At the ωB97X-D3(BJ) level, the gas-phase conversion of MoO₂Cl₂ to MoO₂(SiCl₃)Cl via silylation by SiHCl₃ with release of HCl (remark: a species has a lower, rearranged form) shows a Mo-Si distance (new bond in the first product) of 2.53 Å, a Mo-Si Mayer bond order (new bond in the first product) of 0.89 and a Hirshfeld charge on the Mo in the first product of 0.77 e. According to optB88-vdW//rev-vdW-DF2, the reaction (MeCp)* + O* → cyclo[C(CH2)CHCHCHCH]* + OH* on Rh(111) (remark: the same calculation in rev-vdW-DF2 missed its lab check; the barrier may be too low, as DFT didn't follow the whole path) has an activation barrier from the separately adsorbed reactants of 1.11 eV.